{"compound": "Ga2ZrSe4", "space_group": "P63/mmc", "method": "DFT-HSE06", "ΔE_f [eV per atom]": -1.1}
{"compound": "α-copper(II) nitrate", "measured": "Cu(NO3)2 (phase not stated): formation enthalpy = -73.4 kcal/mol (298 K)", "method": "r2SCAN+U+rVV10", "ΔE_f [eV per atom]": -0.5}
{"compound": "CaAs2O6", "space_group": "P-31m", "method": "r2SCAN+rVV10", "ΔE_f [eV per atom]": -2.0}
{"compound": "ordered Li2CdSiTe0.5Se3.5", "space_group": "Pm", "method": "HSE06+D3", "ΔE_f [eV per atom]": -0.9}
{"compound": "ReOs3", "space_group": "P63/mmc", "method": "DFT-r2SCAN", "ΔE_f [eV per atom]": -0.1}
{"compound": "Zr2Cu2As3", "space_group": "R-3m", "method": "DFT-r2SCAN", "ΔE_f [eV per atom]": -0.8}
{"compound": "RhSnF7", "space_group": "Imma", "method": "DFT-r2SCAN", "ΔE_f [eV per atom]": -2.2}
{"compound": "LuNi4Sn", "space_group": "F-43m", "method": "DFT-r2SCAN", "ΔE_f [eV per atom]": -0.4}